CdI2-type SiS2 in #164, at 2 GPa by rev-vdW-DF2 → CBM effective mass 0.35 m_0